Calculated properties

ordered Sn0.125Ge0.125Si0.75 in R3m, (0001) biaxial strain, ε = +2.4% by SevenNet-0 (machine-learned potential) => V/N 22.9 Å³/atom
Sr2ZrRuO6 in I4/m by PBEsol => formation energy -2.67 eV/atom
β-Zn2V2O7, -2.4% axial strain in the [100] direction by PBEsol => calculated minimum vertical band gap 2.045 eV
Ti8Al4CN3 in P-3m1, (0001) biaxial strain, ε = +1% by CHGNet 0.3.0 (machine-learned potential) => strain-induced change in total energy 1.371 meV per atom, average in-plane stress (σxx + σyy)/2 (tensile > 0) 1.734 GPa
ordered GaTe0.5Se0.5, sheet, uniaxial ε = +2% along the shortest lattice translation by PBEsol (remark: doubtful) => EA 4.29 eV
MoSeTe, sheet, biaxial in-plane strain ε = +1.2% by r2SCAN => strain-induced change in total energy 3.801 meV per atom, average in-plane stress (tensile positive) 1.457 N/m
Ti3Mn3InAs in Amm2 by PBEsol (remark: doubtful) => formation energy -0.15 eV/atom
Ba2InNbO6 in P4/mmm by PBEsol (remark: doubtful: it includes the strain energy of another functional's geometry) => formation energy -2.63 eV/atom